We ran r2SCAN on r2SCAN+rVV10 geometries on a surface O atom (bonded to 2 Hf, and to C of the adsorbate; 0.1 Å above the adsorbate-free surface's top heavy atom; O-Hf 2.41 to 2.43 Å, O-adsorbate C 1.24 Å) beside reacted hexafluorobutadiene (split into C4F4 (on Hf and O) and 2 × F (on Hf)) on clean (001) face of HfO₂ in the monoclinic phase (surface coverage 0.95 nm⁻²) (remark: the surface is metastable, as it has a lower form; other products may be lower) and found that its O Bader charge (ground state) is -1.25 e.
When an O atom (in C2H7O3Si; bonded to H and Si; donating an H bond to O) of the adsorbed product of the step O-Si(OMe)3* + H2O → O-Si(OH)(OMe)2* + MeOH (earlier: Si(OMe)4 binds at O-H and loses OMe as MeOH) on amorphous SiO₂ with 4.1 OH groups/nm² (surface coverage 0.69 nm⁻²) is calculated with r2SCAN on r2SCAN+rVV10 geometries (remark: one small patch, and a learned potential made the glass; the surface is metastable, as it has a lower form; the product may have lower forms), the O Bader charge (ground state) is -1.52 e, the final-state partial charge on O from Bader analysis, including the charge of the core hole is -0.87 e and the screening electrons gained by the adsorbate with the core hole (Bader count, which overstates charge transfer) is 0.13.
We ran r2SCAN on r2SCAN+rVV10 geometries on an O atom (bonded to S, and to Zr of the surface) of intact adsorbed MeSO3H on hydroxylated (-111) surface of monoclinic ZrO₂ with 4.5 bridging OH groups per nm² (surface coverage 0.75 nm⁻²) (remark: at best metastable, as a reacted form is lower; a bond of the surface opens) and found that its O Bader charge (ground state) is -1.37 e, its final-state partial charge on O from Bader analysis, including the charge of the core hole is -0.78 e and its screening electrons gained by the adsorbate with the core hole (Bader count, which overstates charge transfer) is 0.14.
We ran r2SCAN on r2SCAN+rVV10 geometries on an O atom (in CHO2; bonded to C; accepting an H bond from O) of reacted HCOOH (split into CHO2 (on La) and H (on O)) on La₂O₃(0001) (hexagonal, hydroxylated, 10.0 OH/nm²) (surface coverage 0.83 nm⁻²) (remark: one of several forms of this termination; the surface is metastable, as it has a lower form; other products may be lower) and found that its O Bader charge (ground state) is -1.24 e.